Simulation summary

MnCo<sub>3</sub>Zn (space group Cmcm, orthorhombic) was studied in r2SCAN, where its magnetic moment per atom equals 1.61 μB per atom.
Hf3MoB4 (space group Pm) was studied in r2SCAN, where its mean Bader atomic volume of hafnium equals 12.9 Å³, its mean Bader atomic volume of molybdenum equals 15.6 Å³ and its mean Bader atomic volume of boron equals 10.7 Å³.